Within WC, ScAl$_3$N$_4$ (#38) (C2 order) is found to have a computed bandgap energy of 2.78 eV.